GeO2 (P43212): calculated and measured properties

Lattice constant a. Calculations give 4.981 Å with PBEsol and 5.078 Å with PBE. In the lab it is 4.99 Å (α-cristobalite type).

Lattice constant c. Calculations give 7.19 Å with PBEsol and 7.313 Å with PBE. In the lab it is 7.06 Å (α-cristobalite type).